Calculated properties

Task: estimate the mBEEF result for a neutral Hf vacancy in Hf2NbC3 (I4/mmm) (30-atom cell).
Answer: density of states within about 0.4 eV of the Fermi energy 0.224 states/eV per atom

Task: estimate the hybrid DFT (HSE06) result for a vanadium-on-titanium substitution (site 3 of 3) in Ru6NbTa2Ti3 (Fmm2) (1 in every 6 substituted).
Answer: density of states within about 0.4 eV of the Fermi energy 0.583 states/eV per atom, electron spin polarization in an energy window around E_F 15.22 %, M_tot per cell 2.455 μB and maximum atom-resolved spin moment 2.168 μB

Task: estimate the r2SCAN+rVV10 result for Sb substituting for Ti in TiSnS2Se2 (Imm2) (1 in 6).
Answer: density of states within about 0.4 eV of the Fermi energy 0.247 states/eV per atom

Q: What does DFT (r2SCAN) give for CuZr4As (P4/mcc)?
A: The density of states within about 0.4 eV of the Fermi energy is 0.835 states/eV per atom.

Q: What does hybrid DFT (HSE06) give for BiNiSe (P2_13)?
A: The density of states within about 0.4 eV of the Fermi energy is 0.384 states/eV per atom.

Q: What does GAM give for neutral v_{Ru} in PdRuZr4 (P4/mmm) (supercell of 24 atoms)?
A: The density of states within about 0.4 eV of the Fermi energy is 0.903 states/eV per atom.

Task: estimate the DFT-PBEsol result for CuAgSc4 (P4/mmm).
Answer: density of states within about 0.4 eV of the Fermi energy 1.318 states/eV per atom, electron spin polarization in an energy window around E_F 6.34 % and maximum atom-resolved spin moment 0.270 μB

Q: What does r2SCAN+SOC give for Zr_{Y} in SnPdY (P-62m) (16.7% Zr doping)?
A: The density of states within about 0.4 eV of the Fermi energy is 0.347 states/eV per atom.

Q: What does DFT (LDA) give for Ga_{Sn} in Sn3Au2Pt (R-3c) (1 in every 12 substituted)?
A: The density of states within about 0.4 eV of the Fermi energy is 0.392 states/eV per atom.

Q: What does HSE12s give for Lu_{Nb} in CuAu-type IrNb (1 in every 16 substituted)?
A: The density of states within about 0.4 eV of the Fermi energy is 0.677 states/eV per atom.

Task: estimate the DFT-PBEsol result for Ni2Mo3N (P4_132) (remark: doubtful: the average over energy may be far from the value at the Fermi level itself, and can even change the other way).
Answer: density of states within about 0.4 eV of the Fermi energy 0.631 states/eV per atom

Q: What does hybrid DFT (HSE06) give for neutral v_{In} (site 1 of 2) in SnIn3 (P4/mmm) (supercell of 32 atoms) (remark: doubtful)?
A: The density of states within about 0.4 eV of the Fermi energy is 0.440 states/eV per atom.

Task: estimate the r2SCAN+D3(BJ) result for neutral Hf_{Ta} in TaHfS2Te2 (P3m1) (supercell of 24 atoms).
Answer: density of states within about 0.4 eV of the Fermi energy 0.399 states/eV per atom

Task: estimate the DFT (r2SCAN) result for ordered Hf0.5Zr0.5TiAs (Cmcm).
Answer: density of states within about 0.4 eV of the Fermi energy 0.533 states/eV per atom, Voigt–Reuss–Hill shear modulus 76.57 GPa, polycrystalline Young's modulus (Hill) 195.9 GPa, ZrTiAs–HfTiAs mixing energy (I4/mmm endmembers as reference) 0.951 meV/atom, isotropic Poisson ratio (VRH) 0.280 and polycrystalline P-wave velocity 5.535 km s⁻¹

Task: estimate the BLYP result for F_{O} (next to 2 Ti and 1 W) in TiWO4 (I-4m2) (25% F doping).
Answer: density of states within about 0.4 eV of the Fermi energy 0.392 states/eV per atom

Task: estimate the DFT-PBEsol result for Ti substituting for Ga (site 3 of 3) in Ga3AlNAs3 (Pmm2) (1 in 12).
Answer: density of states within about 0.4 eV of the Fermi energy 0.065 states/eV per atom, electron spin polarization in an energy window around E_F 30.22 %, M_tot per cell 0.944 μB and maximum atom-resolved spin moment 0.490 μB

Q: What does HSE03 give for neutral v_{Pt} in Pt2IrRuLa8 (P2/m) (supercell of 24 atoms)?
A: The density of states within about 0.4 eV of the Fermi energy is 0.973 states/eV per atom.

Q: What does vdW-DF2 give for neutral O_{i} in Ga4CuPt2Ba (R-3m) (supercell of 32 atoms)?
A: The density of states within about 0.4 eV of the Fermi energy is 0.391 states/eV per atom.

Q: What does optB88-vdW give for Ga2Zn2SrBa2 (R-3m)?
A: The density of states within about 0.4 eV of the Fermi energy is 0.731 states/eV per atom.

Task: estimate the AM05 result for FeZr3 (Cmcm).
Answer: density of states within about 0.4 eV of the Fermi energy 1.275 states/eV per atom

Q: What does r2SCAN+SOC give for neutral v_{Nb} in Pt3Nb (I4/mmm) (supercell of 36 atoms)?
A: The density of states within about 0.4 eV of the Fermi energy is 0.609 states/eV per atom.

Task: estimate the rVV10 result for neutral Se_{i} in MoTa3S6Se2 (Imm2) (supercell of 24 atoms).
Answer: density of states within about 0.4 eV of the Fermi energy 0.384 states/eV per atom

Task: estimate the v2-sregTM result for W3Ta2C5 (P-6m2).
Answer: density of states within about 0.4 eV of the Fermi energy 0.422 states/eV per atom

Task: estimate the DFT (r2SCAN) result for neutral v_{Mg} (13-fold site) in ZnAu2Mg4 (R-3m) (supercell of 28 atoms).
Answer: density of states within about 0.4 eV of the Fermi energy 0.324 states/eV per atom

Task: estimate the DFT-PBEsol result for Ge_{In} in InIr8La3 (R3m) (1 in every 4 substituted).
Answer: density of states within about 0.4 eV of the Fermi energy 0.870 states/eV per atom

Q: What does DFT (LDA) give for TiTaC2 (R-3m)?
A: The density of states within about 0.4 eV of the Fermi energy is 0.281 states/eV per atom.

Q: What does MVS give for neutral v_{Mg} in InZr4MgC2 (P-6m2) (supercell of 32 atoms)?
A: The density of states within about 0.4 eV of the Fermi energy is 0.435 states/eV per atom.

Q: What does hybrid DFT (HSE06) give for neutral v_{B} (site 1 of 2) in CoMnB2 (Pmc2_1) (supercell of 32 atoms)?
A: The density of states within about 0.4 eV of the Fermi energy is 0.203 states/eV per atom, the electron spin polarization in an energy window around E_F is 9.29 %, the M_tot per cell is 35.05 μB and the maximum atom-resolved spin moment is 3.386 μB.

Q: What does DFT-PBEsol give for Hf_{Ti} in InTi2S (R-3m) (1 in every 14 substituted)?
A: The density of states within about 0.4 eV of the Fermi energy is 0.783 states/eV per atom.

Q: What does DFT (r2SCAN) give for PdTe (R3m)?
A: The density of states within about 0.4 eV of the Fermi energy is 0.451 states/eV per atom.

Q: What does r2SCAN+SOC give for Ir8Mo23La (I-4m2) (remark: doubtful: the cell's symmetry or starting geometry may have kept it from a lower structure)?
A: The density of states within about 0.4 eV of the Fermi energy is 1.053 states/eV per atom.

Q: What does rMS-RPBEl give for Pb_{Sn} in SnLa2Ge2 (P4/mbm) (1 in every 6 substituted)?
A: The density of states within about 0.4 eV of the Fermi energy is 0.444 states/eV per atom.